Computed values

compound; space group; system; method; result
HfI6Rb2; Fm-3m; -; r²SCAN; atomic volume 44.0 Å³ per atom
CoAgSb4; P21/c; -; PBE; atomic volume 23.2 Å³ per atom
NbSi6Ta2; C222; at the lattice parameters of NbV2Si6; BLYP; average DOS within approximately ±0.2 eV of the Fermi level 0.352 states/eV per atom
RuNbO4; Cmmm; +2.4% biaxial strain in the (001) plane, other dimensions held; PBE; "average DOS within approximately ±0.2 eV of the Fermi level 0.524 states/eV per atom; degree of spin polarisation around EF -45.64 %; maximum site-projected spin moment 0.885 μ_B; total energy per atom referenced to zero strain 17.69 meV per atom; mean in-plane stress σ∥ (positive = tensile) 10.19 GPa"
MnPtSb; P42/mmc; -; rev-vdW-DF2; formation energy per atom -0.09 eV per atom
AsO7SbSi; P63; (11-20) biaxial strain, ε∥ = +2.4%, ε⊥ = 0; PBE; "average nearest-neighbor distance ⟨dNN⟩ 1.770 Å; minimum distance from Si to its nearest neighbors 1.784 Å; longest Si–neighbour distance in the first coordination sphere 1.849 Å"
Be5O6Zn; Cm; -; HSEsol; calculated direct band gap 6.511 eV
Pt2S2SeSnTe3; -; ultrathin sheet, +2.4% uniaxial strain along the shortest lattice vector; PBE0@PBE; calculated VBM–CBM gap 2.35 eV